Compound	Space group	Case	Functional	Remark	Result
Al2Lu	Fd-3m	native aluminum interstitial	r²SCAN + defect scattering theory	not checked against measurements; a host atom left its site as it relaxed	residual resistivity in the dilute limit 26.8 μΩ cm per at.%
amorphous InGaZnO4	-	In atom (bonded to 6 O; 3.94 Å from the defect) at an O vacancy holding one H (charge -1; as H on metal; the missing O was bonded to 1 In, 1 Ga and 1 Zn; nearest metals Ga at 1.8 Å, Zn at 2.1 Å, In at 2.6 Å, Zn at 2.7 Å and Zn at 3.3 Å)	LAK on r²SCAN geometries	such values missed their lab check, which had only other elements; a learned potential made the glass; it may ionize in a larger cell; metals trap two of the electrons, and in HSE06 such forms are almost never as stable as charge +1; includes a lasting rearrangement of the glass; the sign means little, as η is near 1	quadrupole coupling C_Q of ¹¹⁵In -207 MHz
wurtzite gallium(III) nitride	P63mc	pair made of a substitutional calcium impurity at the gallium site and a substitutional lithium impurity at the gallium site, charge -2, Cs symmetry, local vibrational mode: the 3rd highest of 5 found about its light atoms, in a phonon gap	r2SCAN	the defect has a further local mode, which wasn't calculated; further local modes may be missing	angle of the motion from the c axis (for the defect's Li) 67 degrees
NH3* + O* -> NH2* + OH* step on the Si-terminated C54-TiSi2(111) slab	-	-	RPBE//rev-vdW-DF2	not checked against measurements	reaction energy (each species adsorbed separately) 0.22 eV